Computed values

Na4SiSe4 (P-421c), metal: Na / r²SCAN+rVV10 / reduction limit against Na 1.27 V / capacity for Na of the first step of reduction 61 mAh/g / oxidation limit against Na 2.09 V / capacity for Na of the first step of oxidation 123 mAh/g
Na2WTcO6 (P21/c), metal: Na / DFT-r2SCAN / reduction limit against Na 1.76 V / capacity for Na of the first step of reduction 53 mAh/g / oxidation limit against Na 2.80 V / capacity for Na of the first step of oxidation 47 mAh/g
Na3BO3 (P-1), metal: Na / DFT-r2SCAN / reduction limit against Na 0.00 V / capacity for Na of the first step of reduction 0 mAh/g / oxidation limit against Na 2.54 V / capacity for Na of the first step of oxidation 157 mAh/g
elpasolite-type Rb2NaAlF6, metal: Na / DFT-r2SCAN / reduction limit against Na 0.17 V / capacity for Na of the first step of reduction 293 mAh/g / oxidation limit against Na 6.47 V / capacity for Na of the first step of oxidation 80 mAh/g
Na3MgNbO5 (C2), metal: Na / DFT-r2SCAN / reduction limit against Na 0.00 V / capacity for Na of the first step of reduction 0 mAh/g / oxidation limit against Na 2.90 V / capacity for Na of the first step of oxidation 201 mAh/g